Computed values

Q: What does PBEsol on rescaled r2SCAN geometries give for a free-standing 1.9 nm thick (110) film of ruthenium monoaluminide [Pm-3m] (9 atomic planes, ordered array of 7.9 N adatoms per nm² on the upper surface, at 300 K, current flow in the [1-10] direction) (remark: not checked against measurements; for the clean film: functionals differ widely on its moments)?
A: The ballistic conductance ratio G/G$_{clean}$ (same crystallographic direction) is 0.773.

Q: What does r²SCAN give for a free-standing 0.62 nm thick (111) film of NiSi2 [Fm-3m] (6 atomic layers, both faces Si-terminated and cut 0.78 Å above the next Ni layer, with 8 F atoms/nm² adsorbed in an ordered layer on the top face, 300 K, current along [10-1]) (remark: not checked against measurements; for the clean film: a slightly lower magnetic state may exist)?
A: The ballistic conductance ratio G/G$_{clean}$ (same crystallographic direction) is 1.11.

Q: What does PBEsol on rescaled r2SCAN geometries give for a free-standing 1.09 nm thick (110) film of iridium [Fm-3m] (8 atomic planes, ordered array of 9.5 N adatoms per nm² on the upper surface, at 300 K, current flow in the [001] direction) (remark: not checked against measurements; for the clean film: a lower magnetic state may have been missed; for the clean film: functionals differ widely on its moments)?
A: The ballistic conductance ratio G/G$_{clean}$ (same crystallographic direction) is 0.733.

Q: What does r²SCAN give for a free-standing 0.8 nm thick (0001) film of molybdenum monophosphide [P-6m2] (conduction along [11-20] at 300 K, ordered array of 5.5 chlorine adatoms per nm² on the upper face of 5 atomic layers ending in molybdenum on both sides) (remark: not checked against measurements; the adsorbed atoms are so close that they probably repel and overlap; for the clean film: magnetic here, unlike the bulk, perhaps spuriously; for the clean film: functionals differ widely on its moments)?
A: The ballistic conductance ratio G/G$_{clean}$ (same crystallographic direction) is 0.925.

Q: What does r²SCAN give for a free-standing 1.76 nm thick (111) film of elemental rhodium [Fm-3m] (8 atomic planes, ordered array of 8 H adatoms per nm² on the upper surface, at 300 K, current flow in the [1-21] direction) (remark: not checked against measurements; magnetic here, unlike the bulk, perhaps spuriously; functionals differ widely on its moments; for the clean film: the relaxation wasn't fully converged; for the clean film: its moments are unsure)?
A: The ballistic conductance ratio G/G$_{clean}$ (same crystallographic direction) is 0.959.